First-principles data

At the r²SCAN level, the (1 0 0) face of LiSr8 in I4/mmm shows a surface energy per unit area of 0.37 J m-2. At the r²SCAN level, C15 ZrCo2 in Fd-3m shows a crystallographic density D_x of 8.29 g/cc, a decomposition energy ΔE_d (compound minus competing phases) of 35 meV atom⁻¹, a cohesive energy of the solid of 5.24 eV per atom and an electronic density of states at the Fermi level N(E_F) of 0.62 per eV per atom. Measurements on it find a density of 8.46 g/cm³. According to r²SCAN+rVV10, the (130) surface of CsDyCdTe3 in Cmcm has a surface energy per unit area of 0.39 J m-2. According to G0W0 from r²SCAN, HgAs2 in P-3m1 has a calculated fundamental band gap from G₀W₀ of 0.98 eV. According to HSE06 with spin-orbit coupling, Nb3SBr7 in P3m1 has a calculated energy band gap of 1.60 eV. At the PBEsol level, the (3 1 1) face of Ti4Hg2N in Fd-3m shows a surface energy per unit area of 1.50 J m-2. According to r²SCAN+rVV10, stannite Cu2CdSnSe4 in I-42m has a formation energy of -0.43 eV per atom. According to r²SCAN, Sc3AlC2 in P6_3/mmc has a crystallographic density D_x of 3.14 g/cc, a decomposition energy ΔE_d (compound minus competing phases) of 178 meV atom⁻¹, a cohesive energy of the solid of 5.63 eV per atom and an electronic density of states at the Fermi level N(E_F) of 0.44 per eV per atom.